{"compound": "Cu2 S2 Si1 Te2 Zn1", "space_group": "C2", "system": "Al_Si defect, growth conditions giving the lowest defect formation energy", "method": "r2SCAN with HSE06 band edges", "defect formation energy ΔH_D,q (q = 0, E_F = E_V) [eV]": 0.98, "defect formation energy ΔH_D,q (q = -1, E_F = E_V) [eV]": 1.06}
{"compound": "Br1 Cl1 F1 La1", "space_group": "R3m", "method": "r2SCAN+rVV10", "E_exf per unit area [meV Å⁻²]": 11.4, "layer exfoliation energy (ΔE_exf) [meV/atom]": 43, "electrostatic potential step across the monolayer [eV]": 0.13, "layer thickness between outermost atomic planes [angstrom]": 3.74}
{"compound": "Sr5In3", "space_group": "I4/mcm", "system": "(001) surface, ending in half a plane of In over 2 Sr", "method": "r2SCAN", "direction-averaged surface stress (tensile positive) [N/m]": -0.6}
{"compound": "ordered crystalline InGaZnO4", "space_group": "P2/m", "system": "migration of the Li interstitial, 1+ charge state", "method": "r2SCAN", "migration energy barrier along the [0 1 0] direction [eV]": 0.35, "upper limit on E_mig for (0 0 1) in-plane diffusion [eV]": 0.53, "activation barrier for 3D migration (upper bound) [eV]": 2.68}
{"compound": "Cd2ZnTe3", "space_group": "Cc", "system": "Li on Zn's site", "method": "r2SCAN+rVV10 with HSE06 band edges", "acceptor level (0/-) above E_v [eV]": 0.05, "acceptor level (0/-) below E_c [eV]": 1.71}
{"compound": "Li3RhH6", "space_group": "Pnma", "system": "(001) surface, ending in H over half a plane of Li and 2 H, from the bulk band edges", "method": "HSE06", "IP [eV]": 5.97}
{"compound": "C18H30CdN4O6S2(001) surface", "space_group": "P-1", "system": "H-terminated, with 2 H, OH, H and C2H2 beneath, from the bulk band edges", "method": "HSE06", "CBM depth below vacuum [eV]": 2.26}
{"compound": "As2 Ru3 Ti2", "space_group": "R3m", "system": "Se_As defect, 3a position (0, 0, 0.74), optimal growth conditions for forming this defect", "method": "r2SCAN with HSE06 band edges", "remark": "further charges may be stable", "defect formation energy E^f for a mid-gap Fermi level [eV]": 1.48}
{"compound": "ScInGe2O7", "space_group": "C2/m", "system": "randomly mixed alloy", "method": "HSE06", "calculated bandgap [eV]": 4.73}
{"compound": "AgIn0.9Ga0.1Te2", "space_group": "I-42d", "system": "random alloy", "method": "r2SCAN+rVV10", "ΔE_f [eV per atom]": -0.32}
{"compound": "c-Si", "system": "Se_Si–Te_Si center", "method": "r2SCAN", "binding energy ((Se_Si-Te_Si)²⁺ from Se_Si⁺ + Te_Si⁺, isolated defects minus complex) [eV]": 1.25, "binding energy ((Se_Si-Te_Si)⁺ from Se_Si⁰ + Te_Si⁺, isolated defects minus complex) [eV]": 1.40, "binding energy ((Se_Si-Te_Si)⁰ from Se_Si⁰ + Te_Si⁰, isolated defects minus complex) [eV]": 1.37}
{"compound": "Ba1 Nb2 O6", "space_group": "C222_1", "system": "V_O defect, direct coordinates -0.0 0.16 0.61, Wyckoff symbol 8c", "method": "r2SCAN with HSE06 band edges", "remark": "further charges may be stable; The perfect crystal gains by a distortion that a defect or a carrier set off in another calculation, so it is probably unstable at 0 K, and these numbers are for the undistorted form", "emission FWHM at room temperature for hole capture in charge state +1 [eV]": 0.67}
{"compound": "Ge1 O4 Sr2", "space_group": "Pna2_1", "system": "Li_Sr defect, Wyckoff position 4a (0.2, 0.71, 0.14)", "method": "DD-RSH-CAM", "transition level (+/-) above E_v [eV]": 2.27, "transition level (+/-) below E_c [eV]": 5.12}
{"compound": "Mg2SnSiAs4", "space_group": "I-4", "system": "(001) surface, ending in half a plane of As over MgSi, from the bulk band edges", "method": "r2SCAN+rVV10", "IP [eV]": 5.62}
{"compound": "Sc4HfAg3", "space_group": "P4/mmm", "system": "(101) surface, ending in half a plane of Ag over Sc and Ag", "method": "r2SCAN", "direction-averaged surface stress (tensile positive) [N/m]": 1.6}
{"compound": "α-quartz SiO2", "space_group": "P3221", "system": "B on Si's site next to C on Si's site", "method": "r2SCAN", "acceptor level (0/-) above E_v [eV]": 2.29}